Computed values

Within r²SCAN + T-matrix, scandium replacing silicon in 3C-SiC (space group #216) (charge -1) (remark: not checked against measurements; the defect's scattering is probably a little low; a charged defect's resonance can depend on the cell's size) is found to have a lowest-lying phonon scattering resonance frequency, phase-shift derived, sharp or broad of 6.4 THz.